Computed values

Crystal  Space group  Functional  Result
W10CuAg  Immm, orthorhombic  r²SCAN  mean distance from Cu to its 14 nearest neighbours 2.900 Å
Ni4CuAgAl6  C2/m  r²SCAN  mean distance from Cu to its 14 nearest neighbours 2.725 Å; mean distance from Ag to its 14 nearest neighbours 2.735 Å